HfTi3C2N2 in Pmmm was studied in DFT (PBEsol) (remark: without LO-TO splitting), where its highest zone-center phonon equals 717 cm-1.

KNaTe in #216 was studied in SCAN0, where its calculated band gap equals 3.66 eV.